{"compound": "AuIn2Ir2La5", "space_group": "P4/mbm", "method": "DFT-r2SCAN", "spectral width of the indefinite-permittivity range [eV]": 0.00, "average interband dielectric loss factor ε″ over the 800–2500 nm band": 43}
{"compound": "Y2Ni3RhSi4", "space_group": "P-4m2", "method": "DFT-r2SCAN", "spectral width of the indefinite-permittivity range [eV]": 0.00, "average interband dielectric loss factor ε″ over the 800–2500 nm band": 26}
{"compound": "AlAuCu2Zn", "space_group": "P2_1/m", "method": "DFT-r2SCAN", "spectral width of the indefinite-permittivity range [eV]": 0.00, "average interband dielectric loss factor ε″ over the 800–2500 nm band": 40}
{"compound": "Ga4InLa5", "space_group": "P4/mmm", "method": "DFT-r2SCAN", "spectral width of the indefinite-permittivity range [eV]": 0.00, "average interband dielectric loss factor ε″ over the 800–2500 nm band": 41}
{"compound": "In2La2Zn15", "space_group": "R-3m", "method": "DFT-r2SCAN", "spectral width of the indefinite-permittivity range [eV]": 0.00, "average interband dielectric loss factor ε″ over the 800–2500 nm band": 49}
{"compound": "Au2PtSn4", "space_group": "C2/m", "method": "DFT-r2SCAN", "spectral width of the indefinite-permittivity range [eV]": 0.00, "average interband dielectric loss factor ε″ over the 800–2500 nm band": 47}
{"compound": "Ca4CdHg3", "space_group": "R-3m", "method": "DFT-r2SCAN", "spectral width of the indefinite-permittivity range [eV]": 0.00, "average interband dielectric loss factor ε″ over the 800–2500 nm band": 11}
{"compound": "BaGa4Zn3", "space_group": "P4/mmm", "method": "DFT-r2SCAN", "spectral width of the indefinite-permittivity range [eV]": 0.00, "average interband dielectric loss factor ε″ over the 800–2500 nm band": 43}
{"compound": "Al4Rh2Sc5", "space_group": "Pbam", "method": "DFT-r2SCAN", "spectral width of the indefinite-permittivity range [eV]": 0.00, "average interband dielectric loss factor ε″ over the 800–2500 nm band": 43}
{"compound": "SbTi8", "space_group": "I4/mmm", "method": "DFT-r2SCAN", "spectral width of the indefinite-permittivity range [eV]": 0.00, "average interband dielectric loss factor ε″ over the 800–2500 nm band": 47}
{"compound": "Au2Mg2YZn2", "space_group": "R-3m", "method": "DFT-r2SCAN", "spectral width of the indefinite-permittivity range [eV]": 0.00, "average interband dielectric loss factor ε″ over the 800–2500 nm band": 41}
{"compound": "YZrRh", "space_group": "P-62m", "method": "DFT-r2SCAN", "spectral width of the indefinite-permittivity range [eV]": 0.00, "average interband dielectric loss factor ε″ over the 800–2500 nm band": 29}
{"compound": "CuGe4La2Pd3", "space_group": "P-4m2", "method": "DFT-r2SCAN", "spectral width of the indefinite-permittivity range [eV]": 0.00, "average interband dielectric loss factor ε″ over the 800–2500 nm band": 28}
{"compound": "Mg4SrY3", "space_group": "P4/mmm", "method": "DFT-r2SCAN", "spectral width of the indefinite-permittivity range [eV]": 0.00, "average interband dielectric loss factor ε″ over the 800–2500 nm band": 23}
{"compound": "Au3La6N2", "space_group": "I4/mmm", "method": "DFT-r2SCAN", "spectral width of the indefinite-permittivity range [eV]": 0.00, "average interband dielectric loss factor ε″ over the 800–2500 nm band": 32}
{"compound": "GaY2Zn7", "space_group": "P-4m2", "method": "DFT-r2SCAN", "spectral width of the indefinite-permittivity range [eV]": 0.00, "average interband dielectric loss factor ε″ over the 800–2500 nm band": 29}